Computed values

Cs2KAg2Br7 (I4/mmm) by r2SCAN+rVV10 → DOS at the Fermi level 0.18 per eV per atom
tetragonal CaMg$_{6}$In$_{2}$ (P4/mmm, no. 123) by r2SCAN meta-GGA → small-sphere absorption in water over the 400–700 nm range 11 μm²/μm³, small-sphere absorption in water over the 700–1350 nm range 3.0 μm²/μm³
monoclinic Ti$_{2}$Pd$_{4}$Pt (C2/m, no. 12) by r2SCAN meta-GGA → ε$_{2}$ at 0.5 eV excluding the intraband (Drude) term 57, ε$_{2}$ at 0.75 eV excluding the intraband (Drude) term 40, ε$_{2}$ at 1 eV excluding the intraband (Drude) term 31, ε$_{2}$ at 1.25 eV excluding the intraband (Drude) term 29, ε$_{2}$ at 1.5 eV excluding the intraband (Drude) term 27, ε$_{2}$ at 2 eV excluding the intraband (Drude) term 30
monoclinic TlPuVO$_{6}$ (C2, no. 5) by r2SCAN meta-GGA → magnetisation μ$_{0M}$ 0.14 T